Relaxed structures from a DFT study of SiH2Cl2 adsorbed on Si-terminated PtSi(011) (axes b < a < c) precovered with 6.3 Cl per nm²

They can include metastable forms and reference structures, such as a clean host or a free molecule. Learned potentials proposed many of the starting structures, and made any amorphous part.

A slab (Cl12H2Pt48Si49), relaxed in rev-vdW-DF2 with the first 48 atoms held:
111
Lattice="13.2958 0 0 -5.9615 11.8844 0 0 0 27.5" pbc="T T F"
Si 6.135 1.099 6
Si 12.101 1.52 6
Si 1.321 4.07 6
Si 7.286 4.491 6
Si -3.494 7.041 6
Si 2.472 7.462 6
Si 4.988 10.012 6
Si -2.342 10.433 6
Pt 3.877 0.831 6.859
Pt 8.06 2.352 6.859
Pt -0.938 3.802 6.859
Pt 3.245 5.323 6.859
Pt 7.544 6.773 6.859
Pt -1.569 8.294 6.859
Pt 2.729 9.744 6.859
Pt 6.912 11.265 6.859
Pt 10.164 0.376 7.21
Pt 1.167 1.826 7.21
Pt 5.35 3.347 7.21
Pt 9.648 4.797 7.21
Pt 0.535 6.318 7.21
Pt 4.834 7.768 7.21
Pt -4.279 9.289 7.21
Pt 0.019 10.739 7.21
Si 7.906 0.108 8.069
Si 10.422 2.658 8.069
Si 3.091 3.079 8.069
Si 5.607 5.629 8.069
Si -1.723 6.051 8.069
Si 0.793 8.601 8.069
Si 6.758 9.022 8.069
Si -4.021 11.572 8.069
Si 4.608 0.151 9.099
Si 7.124 2.701 9.099
Si -0.206 3.122 9.099
Si 2.31 5.672 9.099
Si 8.275 6.093 9.099
Si -2.505 8.643 9.099
Si 3.461 9.065 9.099
Si 5.977 11.615 9.099
Pt 0.567 0.984 9.958
Pt 4.866 2.433 9.958
Pt 9.049 3.955 9.958
Pt 0.051 5.405 9.958
Pt 4.234 6.926 9.958
Pt 8.533 8.376 9.958
Pt -0.58 9.897 9.958
Pt 3.719 11.347 9.958
Pt -3.271 10.883 10.248
Pt 6.938 0.469 10.276
Pt 11.173 1.95 10.257
Pt 2.144 3.452 10.336
Pt 6.358 4.938 10.25
Pt -2.689 6.412 10.278
Pt 1.544 7.894 10.257
Pt 5.811 9.395 10.344
Si 2.851 1.286 11.106
Si 8.936 1.646 11.077
Si -1.95 4.263 11.07
Si 4.122 4.645 11.136
Si 6.518 7.229 11.101
Si -0.692 7.588 11.08
Si 1.719 10.206 11.071
Si 7.787 10.592 11.143
Si -0.445 1.215 12.228
Si 3.228 7.167 12.227
Si 5.542 1.564 12.275
Si 8.035 4.175 12.264
Si 0.741 4.59 12.297
Si 9.218 7.504 12.273
Si -1.591 10.112 12.264
Si 4.412 10.532 12.303
Pt 5.671 3.843 12.882
Pt -3.948 9.786 12.867
Pt 10.515 0.954 13.047
Pt 0.892 6.897 13.043
Pt 1.517 2.381 13.149
Pt 10.042 5.331 13.06
Pt 0.409 11.274 13.054
Pt 3.602 0.454 13.162
Pt 7.844 1.875 13.169
Pt -1.226 3.392 13.156
Pt 7.267 6.393 13.151
Pt -1.776 7.811 13.177
Pt 5.187 8.325 13.171
Pt 2.443 9.339 13.161
Pt 3.052 4.936 13.277
Pt 6.722 10.878 13.297
Si 3.802 2.761 14.106
Si 9.783 3.112 14.103
Si -0.992 5.677 14.114
Si 7.494 8.697 14.095
Si 0.159 9.053 14.106
Si 2.662 11.629 14.111
Si 0.825 0.53 14.533
Si 4.501 6.452 14.521
Cl 6.162 5.563 15.572
Cl -3.469 11.5 15.552
Cl 4.285 2.539 16.103
Cl 9.408 3.308 16.124
Cl -0.614 5.395 16.121
Cl 3.356 7.081 16.148
Cl 8.121 8.399 16.051
Cl -0.215 9.243 16.127
Cl 2.958 11.407 16.135
Cl -0.272 1.209 16.161
H 5.314 9.64 16.737
Si 5.481 9.246 18.155
H 5.899 7.838 18.34
Cl 6.897 10.473 19.008
Cl 3.68 9.515 19.12

A slab (Cl12H2Pt48Si49), relaxed in rev-vdW-DF2 with the first 48 atoms held:
111
Lattice="13.2958 0 0 -5.9615 11.8844 0 0 0 27.5" pbc="T T F"
Si 6.135 1.099 6
Si 12.101 1.52 6
Si 1.321 4.07 6
Si 7.286 4.491 6
Si -3.494 7.041 6
Si 2.472 7.462 6
Si 4.988 10.012 6
Si -2.342 10.433 6
Pt 3.877 0.831 6.859
Pt 8.06 2.352 6.859
Pt -0.938 3.802 6.859
Pt 3.245 5.323 6.859
Pt 7.544 6.773 6.859
Pt -1.569 8.294 6.859
Pt 2.729 9.744 6.859
Pt 6.912 11.265 6.859
Pt 10.164 0.376 7.21
Pt 1.167 1.826 7.21
Pt 5.35 3.347 7.21
Pt 9.648 4.797 7.21
Pt 0.535 6.318 7.21
Pt 4.834 7.768 7.21
Pt -4.279 9.289 7.21
Pt 0.019 10.739 7.21
Si 7.906 0.108 8.069
Si 10.422 2.658 8.069
Si 3.091 3.079 8.069
Si 5.607 5.629 8.069
Si -1.723 6.051 8.069
Si 0.793 8.601 8.069
Si 6.758 9.022 8.069
Si -4.021 11.572 8.069
Si 4.608 0.151 9.099
Si 7.124 2.701 9.099
Si -0.206 3.122 9.099
Si 2.31 5.672 9.099
Si 8.275 6.093 9.099
Si -2.505 8.643 9.099
Si 3.461 9.065 9.099
Si 5.977 11.615 9.099
Pt 0.567 0.984 9.958
Pt 4.866 2.433 9.958
Pt 9.049 3.955 9.958
Pt 0.051 5.405 9.958
Pt 4.234 6.926 9.958
Pt 8.533 8.376 9.958
Pt -0.58 9.897 9.958
Pt 3.719 11.347 9.958
Pt -3.271 10.883 10.248
Pt 6.938 0.469 10.276
Pt 11.173 1.95 10.258
Pt 2.143 3.451 10.336
Pt 6.358 4.938 10.25
Pt -2.689 6.412 10.278
Pt 1.544 7.894 10.257
Pt 5.811 9.395 10.344
Si 2.851 1.285 11.105
Si 8.936 1.646 11.077
Si -1.95 4.263 11.07
Si 4.122 4.645 11.135
Si 6.518 7.229 11.101
Si -0.692 7.588 11.08
Si 1.719 10.206 11.071
Si 7.787 10.591 11.143
Si -0.446 1.214 12.228
Si 3.227 7.167 12.227
Si 5.543 1.563 12.275
Si 8.035 4.174 12.264
Si 0.741 4.589 12.297
Si 9.218 7.504 12.274
Si -1.591 10.111 12.264
Si 4.412 10.531 12.303
Pt 5.671 3.843 12.882
Pt -3.948 9.786 12.867
Pt 10.515 0.954 13.047
Pt 0.892 6.896 13.043
Pt 1.517 2.38 13.149
Pt 10.042 5.33 13.06
Pt 0.409 11.273 13.055
Pt 3.602 0.453 13.161
Pt 7.844 1.875 13.169
Pt -1.226 3.391 13.156
Pt 7.267 6.393 13.151
Pt -1.776 7.81 13.177
Pt 5.187 8.325 13.172
Pt 2.443 9.339 13.161
Pt 3.052 4.935 13.275
Pt 6.722 10.877 13.296
Si 3.802 2.76 14.106
Si 9.783 3.112 14.103
Si -0.992 5.677 14.114
Si 7.493 8.697 14.095
Si 0.159 9.052 14.106
Si 2.663 11.628 14.111
Si 0.825 0.529 14.533
Si 4.503 6.449 14.519
Cl 6.163 5.562 15.572
Cl -3.468 11.499 15.551
Cl 4.284 2.539 16.103
Cl 9.408 3.308 16.124
Cl -0.613 5.394 16.121
Cl 3.353 7.072 16.144
Cl 8.119 8.4 16.051
Cl -0.214 9.242 16.127
Cl 2.959 11.406 16.135
Cl -0.272 1.204 16.162
H 5.303 9.618 16.731
Si 5.466 9.221 18.149
H 5.897 7.816 18.331
Cl 6.864 10.459 19.014
Cl 3.657 9.469 19.104

A slab (Cl12H2Pt48Si49), relaxed in rev-vdW-DF2 with the first 48 atoms held:
111
Lattice="13.2958 0 0 -5.9615 11.8844 0 0 0 27.5" pbc="T T F"
Si 6.135 1.099 6
Si 12.101 1.52 6
Si 1.321 4.07 6
Si 7.286 4.491 6
Si -3.494 7.041 6
Si 2.472 7.462 6
Si 4.988 10.012 6
Si -2.342 10.433 6
Pt 3.877 0.831 6.859
Pt 8.06 2.352 6.859
Pt -0.938 3.802 6.859
Pt 3.245 5.323 6.859
Pt 7.544 6.773 6.859
Pt -1.569 8.294 6.859
Pt 2.729 9.744 6.859
Pt 6.912 11.265 6.859
Pt 10.164 0.376 7.21
Pt 1.167 1.826 7.21
Pt 5.35 3.347 7.21
Pt 9.648 4.797 7.21
Pt 0.535 6.318 7.21
Pt 4.834 7.768 7.21
Pt -4.279 9.289 7.21
Pt 0.019 10.739 7.21
Si 7.906 0.108 8.069
Si 10.422 2.658 8.069
Si 3.091 3.079 8.069
Si 5.607 5.629 8.069
Si -1.723 6.051 8.069
Si 0.793 8.601 8.069
Si 6.758 9.022 8.069
Si -4.021 11.572 8.069
Si 4.608 0.151 9.099
Si 7.124 2.701 9.099
Si -0.206 3.122 9.099
Si 2.31 5.672 9.099
Si 8.275 6.093 9.099
Si -2.505 8.643 9.099
Si 3.461 9.065 9.099
Si 5.977 11.615 9.099
Pt 0.567 0.984 9.958
Pt 4.866 2.433 9.958
Pt 9.049 3.955 9.958
Pt 0.051 5.405 9.958
Pt 4.234 6.926 9.958
Pt 8.533 8.376 9.958
Pt -0.58 9.897 9.958
Pt 3.719 11.347 9.958
Pt 6.94 0.468 10.268
Pt 11.187 1.973 10.285
Pt 2.14 3.443 10.279
Pt 6.352 4.942 10.264
Pt -2.678 6.412 10.262
Pt 1.534 7.897 10.301
Pt 5.796 9.383 10.301
Pt -3.264 10.866 10.262
Si 2.861 1.292 11.08
Si 8.939 1.649 11.077
Si -1.928 4.272 11.134
Si 4.107 4.645 11.121
Si 6.513 7.235 11.104
Si -0.704 7.579 11.102
Si 1.706 10.213 11.081
Si 7.788 10.57 11.09
Si 7.983 4.151 12.235
Si 0.741 4.589 12.236
Si 3.206 7.164 12.229
Si -0.448 1.243 12.296
Si 5.532 1.566 12.276
Si 9.199 7.574 12.262
Si -1.607 10.129 12.297
Si 4.391 10.553 12.284
Pt 5.649 3.848 12.894
Pt 9.949 5.292 12.895
Pt -3.955 9.891 13.035
Pt 10.525 0.982 13.077
Pt 1.555 2.411 13.056
Pt 0.873 6.851 13.127
Pt 5.173 8.331 13.127
Pt 0.405 11.281 13.054
Pt 3.566 0.419 13.171
Pt 7.84 1.872 13.161
Pt 7.259 6.41 13.164
Pt -1.776 7.873 13.161
Pt 2.441 9.34 13.162
Pt 6.678 10.835 13.182
Pt -1.194 3.446 13.279
Pt 3.059 4.942 13.273
Si 1.302 0.174 14.106
Si 3.807 2.751 14.102
Si 9.806 3.149 14.096
Si 7.45 8.681 14.106
Si 0.18 9.046 14.116
Si 2.663 11.634 14.109
Si -0.502 5.426 14.519
Si 4.541 6.449 14.504
Cl 6.21 5.525 15.544
Cl -2.088 6.52 15.529
Cl 0.927 0.404 16.122
Cl 4.219 2.446 16.105
Cl 9.3 3.394 16.089
Cl 7.904 8.503 16.116
Cl -0.123 9.314 16.141
Cl 3.018 11.366 16.116
Cl 0.53 4.734 16.187
Cl 3.478 7.147 16.153
Cl 11.418 1.151 18.417
Cl 5.196 9.672 18.468
H 7.592 11.183 19.027
Si 6.139 11.303 19.29
H 5.815 11.351 20.735

A slab (Cl12H2Pt48Si49), relaxed in rev-vdW-DF2 with the first 48 atoms held:
111
Lattice="13.2958 0 0 -5.9615 11.8844 0 0 0 27.5" pbc="T T F"
Si 6.135 1.099 6
Si 12.101 1.52 6
Si 1.321 4.07 6
Si 7.286 4.491 6
Si -3.494 7.041 6
Si 2.472 7.462 6
Si 4.988 10.012 6
Si -2.342 10.433 6
Pt 3.877 0.831 6.859
Pt 8.06 2.352 6.859
Pt -0.938 3.802 6.859
Pt 3.245 5.323 6.859
Pt 7.544 6.773 6.859
Pt -1.569 8.294 6.859
Pt 2.729 9.744 6.859
Pt 6.912 11.265 6.859
Pt 10.164 0.376 7.21
Pt 1.167 1.826 7.21
Pt 5.35 3.347 7.21
Pt 9.648 4.797 7.21
Pt 0.535 6.318 7.21
Pt 4.834 7.768 7.21
Pt -4.279 9.289 7.21
Pt 0.019 10.739 7.21
Si 7.906 0.108 8.069
Si 10.422 2.658 8.069
Si 3.091 3.079 8.069
Si 5.607 5.629 8.069
Si -1.723 6.051 8.069
Si 0.793 8.601 8.069
Si 6.758 9.022 8.069
Si -4.021 11.572 8.069
Si 4.608 0.151 9.099
Si 7.124 2.701 9.099
Si -0.206 3.122 9.099
Si 2.31 5.672 9.099
Si 8.275 6.093 9.099
Si -2.505 8.643 9.099
Si 3.461 9.065 9.099
Si 5.977 11.615 9.099
Pt 0.567 0.984 9.958
Pt 4.866 2.433 9.958
Pt 9.049 3.955 9.958
Pt 0.051 5.405 9.958
Pt 4.234 6.926 9.958
Pt 8.533 8.376 9.958
Pt -0.58 9.897 9.958
Pt 3.719 11.347 9.958
Pt 6.94 0.468 10.269
Pt 11.187 1.973 10.285
Pt 2.14 3.443 10.279
Pt 6.352 4.942 10.264
Pt -2.678 6.412 10.262
Pt 1.534 7.897 10.301
Pt 5.796 9.382 10.301
Pt -3.264 10.866 10.262
Si 2.861 1.291 11.08
Si 8.939 1.649 11.077
Si -1.928 4.272 11.134
Si 4.107 4.645 11.12
Si 6.513 7.235 11.104
Si -0.704 7.578 11.102
Si 1.706 10.213 11.081
Si 7.788 10.569 11.09
Si 7.983 4.151 12.236
Si 0.74 4.589 12.236
Si 3.206 7.163 12.229
Si -0.448 1.242 12.296
Si 5.532 1.566 12.276
Si 9.2 7.573 12.262
Si -1.607 10.129 12.297
Si 4.391 10.553 12.284
Pt 5.65 3.848 12.894
Pt 9.949 5.291 12.895
Pt -3.955 9.891 13.036
Pt 10.525 0.981 13.076
Pt 1.555 2.411 13.056
Pt 0.873 6.851 13.127
Pt 5.173 8.33 13.127
Pt 0.405 11.281 13.054
Pt 3.566 0.418 13.171
Pt 7.841 1.872 13.162
Pt 7.26 6.409 13.164
Pt -1.776 7.872 13.161
Pt 2.441 9.34 13.162
Pt 6.678 10.834 13.181
Pt -1.194 3.445 13.278
Pt 3.059 4.94 13.271
Si 1.301 0.174 14.106
Si 3.807 2.75 14.102
Si 9.806 3.148 14.097
Si 7.45 8.681 14.106
Si 0.18 9.046 14.116
Si 2.664 11.633 14.109
Si -0.502 5.425 14.518
Si 4.543 6.446 14.501
Cl 6.211 5.524 15.546
Cl -2.088 6.519 15.529
Cl 0.922 0.406 16.12
Cl 4.218 2.447 16.105
Cl 9.308 3.388 16.092
Cl 3.472 7.135 16.148
Cl 7.906 8.503 16.116
Cl -0.121 9.313 16.141
Cl 3.025 11.363 16.116
Cl 0.529 4.731 16.186
Cl 11.431 1.026 18.472
Cl 5.145 9.554 18.471
H 7.59 11.007 18.972
Si 6.149 11.15 19.289
H 5.878 11.177 20.745

A slab (Cl12H2Pt48Si49), relaxed in rev-vdW-DF2 with the first 48 atoms held:
111
Lattice="13.2958 0 0 -5.9615 11.8844 0 0 0 27.5" pbc="T T F"
Si 6.135 1.099 6
Si 12.101 1.52 6
Si 1.321 4.07 6
Si 7.286 4.491 6
Si -3.494 7.041 6
Si 2.472 7.462 6
Si 4.988 10.012 6
Si -2.342 10.433 6
Pt 3.877 0.831 6.859
Pt 8.06 2.352 6.859
Pt -0.938 3.802 6.859
Pt 3.245 5.323 6.859
Pt 7.544 6.773 6.859
Pt -1.569 8.294 6.859
Pt 2.729 9.744 6.859
Pt 6.912 11.265 6.859
Pt 10.164 0.376 7.21
Pt 1.167 1.826 7.21
Pt 5.35 3.347 7.21
Pt 9.648 4.797 7.21
Pt 0.535 6.318 7.21
Pt 4.834 7.768 7.21
Pt -4.279 9.289 7.21
Pt 0.019 10.739 7.21
Si 7.906 0.108 8.069
Si 10.422 2.658 8.069
Si 3.091 3.079 8.069
Si 5.607 5.629 8.069
Si -1.723 6.051 8.069
Si 0.793 8.601 8.069
Si 6.758 9.022 8.069
Si -4.021 11.572 8.069
Si 4.608 0.151 9.099
Si 7.124 2.701 9.099
Si -0.206 3.122 9.099
Si 2.31 5.672 9.099
Si 8.275 6.093 9.099
Si -2.505 8.643 9.099
Si 3.461 9.065 9.099
Si 5.977 11.615 9.099
Pt 0.567 0.984 9.958
Pt 4.866 2.433 9.958
Pt 9.049 3.955 9.958
Pt 0.051 5.405 9.958
Pt 4.234 6.926 9.958
Pt 8.533 8.376 9.958
Pt -0.58 9.897 9.958
Pt 3.719 11.347 9.958
Pt 6.95 0.471 10.262
Pt 11.162 1.956 10.301
Pt 2.129 3.44 10.299
Pt 6.365 4.924 10.264
Pt -2.689 6.41 10.27
Pt 1.557 7.916 10.284
Pt 5.808 9.385 10.28
Pt -3.277 10.884 10.265
Si 2.846 1.292 11.104
Si 8.924 1.637 11.103
Si -1.963 4.271 11.083
Si 4.122 4.626 11.09
Si 6.529 7.234 11.082
Si -0.69 7.591 11.077
Si 1.739 10.215 11.133
Si 7.775 10.587 11.122
Si -0.464 1.222 12.227
Si -1.646 10.091 12.235
Si 4.408 10.533 12.235
Si 5.532 1.632 12.262
Si 8.021 4.189 12.3
Si 0.723 4.61 12.282
Si 3.221 7.185 12.294
Si 9.198 7.505 12.277
Pt -3.98 9.786 12.894
Pt 0.32 11.233 12.893
Pt 5.672 3.947 13.042
Pt 10.5 0.911 13.126
Pt 1.506 2.386 13.119
Pt 10.035 5.338 13.06
Pt 0.898 6.923 13.073
Pt 5.221 8.354 13.058
Pt 3.595 0.468 13.163
Pt 7.852 1.932 13.162
Pt -1.225 3.398 13.165
Pt 3.01 4.892 13.178
Pt 7.229 6.361 13.174
Pt -1.787 7.812 13.164
Pt 2.476 9.389 13.276
Pt 6.724 10.884 13.272
Si 3.778 2.74 14.109
Si 9.809 3.104 14.118
Si -0.996 5.69 14.114
Si 4.964 6.118 14.113
Si 7.471 8.693 14.102
Si 0.18 9.089 14.09
Si 0.866 0.511 14.501
Si 3.164 11.37 14.518
Cl 7.538 0.574 15.531
Cl -3.418 11.462 15.525
Cl 4.192 2.564 16.126
Cl 9.507 3.369 16.143
Cl -0.614 5.42 16.123
Cl 4.563 6.345 16.124
Cl 7.876 8.387 16.106
Cl -0.306 9.336 16.087
Cl -0.179 1.223 16.151
Cl 4.208 10.689 16.182
H -2.841 9.074 18.034
Cl -1.605 11.57 18.808
Cl -4.887 10.85 19.041
Si -2.986 10.076 19.118
H -2.761 9.509 20.468

A slab (Cl10Pt48Si48), relaxed in rev-vdW-DF2 with the first 48 atoms held:
106
Lattice="13.2958 0 0 -5.9615 11.8844 0 0 0 27.5" pbc="T T F"
Si 6.135 1.099 6
Si 12.101 1.52 6
Si 1.321 4.07 6
Si 7.286 4.491 6
Si -3.494 7.041 6
Si 2.472 7.462 6
Si 4.988 10.012 6
Si -2.342 10.433 6
Pt 3.877 0.831 6.859
Pt 8.06 2.352 6.859
Pt -0.938 3.802 6.859
Pt 3.245 5.323 6.859
Pt 7.544 6.773 6.859
Pt -1.569 8.294 6.859
Pt 2.729 9.744 6.859
Pt 6.912 11.265 6.859
Pt 10.164 0.376 7.21
Pt 1.167 1.826 7.21
Pt 5.35 3.347 7.21
Pt 9.648 4.797 7.21
Pt 0.535 6.318 7.21
Pt 4.834 7.768 7.21
Pt -4.279 9.289 7.21
Pt 0.019 10.739 7.21
Si 7.906 0.108 8.069
Si 10.422 2.658 8.069
Si 3.091 3.079 8.069
Si 5.607 5.629 8.069
Si -1.723 6.051 8.069
Si 0.793 8.601 8.069
Si 6.758 9.022 8.069
Si -4.021 11.572 8.069
Si 4.608 0.151 9.099
Si 7.124 2.701 9.099
Si -0.206 3.122 9.099
Si 2.31 5.672 9.099
Si 8.275 6.093 9.099
Si -2.505 8.643 9.099
Si 3.461 9.065 9.099
Si 5.977 11.615 9.099
Pt 0.567 0.984 9.958
Pt 4.866 2.433 9.958
Pt 9.049 3.955 9.958
Pt 0.051 5.405 9.958
Pt 4.234 6.926 9.958
Pt 8.533 8.376 9.958
Pt -0.58 9.897 9.958
Pt 3.719 11.347 9.958
Pt 6.938 0.47 10.279
Pt 11.172 1.951 10.256
Pt 2.144 3.452 10.337
Pt 6.358 4.939 10.252
Pt -2.691 6.412 10.279
Pt 1.543 7.893 10.257
Pt 5.812 9.394 10.336
Pt -3.271 10.881 10.252
Si 2.852 1.286 11.104
Si 8.935 1.646 11.08
Si -1.95 4.264 11.069
Si 4.122 4.646 11.139
Si 6.519 7.228 11.105
Si -0.694 7.589 11.08
Si 1.717 10.206 11.07
Si 7.789 10.588 11.139
Si -0.444 1.222 12.223
Si 3.223 7.164 12.223
Si 5.548 1.563 12.276
Si 8.035 4.172 12.265
Si 0.742 4.59 12.296
Si 9.216 7.505 12.276
Si -1.593 10.114 12.265
Si 4.409 10.533 12.296
Pt 5.673 3.841 12.882
Pt -3.956 9.782 12.882
Pt 10.518 0.955 13.043
Pt 0.889 6.897 13.043
Pt 1.52 2.384 13.15
Pt 10.039 5.33 13.063
Pt 5.187 8.326 13.149
Pt 0.411 11.273 13.063
Pt 3.606 0.456 13.16
Pt 7.849 1.87 13.177
Pt -1.226 3.393 13.155
Pt 7.272 6.398 13.16
Pt -1.78 7.813 13.177
Pt 2.441 9.335 13.156
Pt 3.052 4.941 13.283
Pt 6.719 10.883 13.282
Si 3.804 2.765 14.107
Si 9.786 3.11 14.104
Si -0.993 5.677 14.113
Si 7.471 8.707 14.107
Si 0.157 9.053 14.104
Si 2.674 11.62 14.114
Si 0.833 0.523 14.522
Si 4.5 6.467 14.522
Cl 6.171 5.551 15.544
Cl -3.458 11.492 15.544
Cl 4.284 2.538 16.105
Cl 9.416 3.298 16.129
Cl -0.614 5.394 16.121
Cl 7.946 8.483 16.107
Cl -0.212 9.241 16.128
Cl 3.053 11.337 16.122
Cl -0.264 1.183 16.161
Cl 3.407 7.132 16.161
